Computed values

crystal; space group; case; functional; result
BaZnGa; P6/mmm; -; DFT-r2SCAN; atomic volume 29 A^3/atom
PbMoO4; I41/amd; temperature: 900, bands: hse06, carriers: electrons, doping: 19; strained cells' stresses (r2SCAN); longitudinal elastic constant supplied to AMSET 91 GPa
AgAsSe2; R-3; -; r2SCAN+rVV10; "mass density 5.93 g/cc; energy relative to competing phases -5 meV/atom; cohesive energy 3.05 eV/atom"
InGaAsP; Pmm2; -; G0W0 from r2SCAN (with r2SCAN's spin-orbit coupling added); "smallest direct bandgap in single-shot GW (G₀W₀) with spin–orbit effects 1.12 eV; lowest direct bandgap relative to the fundamental bandgap (one-shot GW with spin-orbit interaction) 0.00 eV"